Calculated properties

| Formula | Space group | Case | Theory | Remark | Result |
|---|---|---|---|---|---|
| KCrS2 | R-3m | neutral S interstitial, 28-atom cell, from the pure elements | PBE | - | ΔEf 1.71 eV |
| CoCu3 | P4/mmm, tetragonal | (110) facet, 3.5 Å film | LDA | - | net magnetization 0.47 μB per atom |
| Heusler AlNbRu2 | - | neutral aluminum vacancy (V_Al), 32-atom cell, from the pure elements | PET-MAD-S 1.6 (machine-learned potential) | - | ΔEf 3.94 eV |
| ordered Mg0.5Zn0.5SiO3 | R3, rhombohedral | indium-on-magnesium substitution (In_Mg), 1 in 4 | PBEsol | doubtful | net spin magnetic moment per cell 0.411 μ_B; highest spin moment of any atom 0.133 μ_B |
| Co3NiSi8 | Fmmm, orthorhombic | - | PBEsol | - | near-Fermi-level density of states (DOS, window half-width ≈ 0.4 eV) 0.275 states/eV per atom |
| CrMo2N6Ti3 | P-6, hexagonal | - | r2SCAN | - | net magnetization 0.08 μB per atom |
| NbS2I2 | - | sheet | MS2 | - | VBM depth below vacuum 5.74 eV |
| RhRu2 | C2/c, monoclinic | (001) facet, 8.5 Å film | PBEsol | - | calculated electronic band gap 0.00 eV |
| Ge2HfN8Si2Sn | P1, triclinic | neutral germanium vacancy (V_Ge) (site 1 of 2), 28-atom cell, from the pure elements | MACE-MPA-0 (machine-learned potential) | - | ΔEf 4.77 eV |
| ordered Ge0.5Sn0.25Si0.25O2 | Pmmm, orthorhombic | - | rigid-ion Morse (force field) | - | incompressibility 272 GPa |
| H3ISr2 | P-3m1, trigonal | (11-20) facet, 6.4 Å film | r2SCAN | doubtful: it includes the strain energy of another functional's geometry | γ_surf 0.48 J/m^2 |
| ordered CdS0.4Se0.2Te0.4 | Cm, monoclinic | chlorine-on-sulfur substitution (Cl_S) (site 2 of 2), 1 in 6 | r2SCAN | - | lattice constant a 7.670 Å; b-axis length 4.429 Å; lattice parameter c 18.13 Å; doped-site bond distance d_avg, averaged over the 4 nearest neighbours 2.858 Å; atomic volume change ΔΩ/Ω0 2.196 % |
| B20 cobalt monogermanide | P2_13, cubic | neutral germanium vacancy (V_Ge), 32-atom cell, Co-rich | PET-OMat-S (machine-learned potential) | - | ΔEf 0.99 eV |
| GeSiW | I4mm, tetragonal | - | r2SCAN | doubtful: it includes the strain energy of another functional's geometry | E_f -0.07 eV atom⁻¹ |
| C6GeSi2Sn3 | Cm, monoclinic | - | PBE | - | ρ 5.635 g/cc; average nearest-neighbor distance 1.975 Å; lattice constant a 5.849 Å; b-axis length 10.13 Å; lattice parameter c 5.872 Å; lattice angle β of the conventional cell 109.4 degrees |
| HfMnO3 | R3c, rhombohedral | - | LDA | - | highest spin moment of any atom 3.766 μ_B |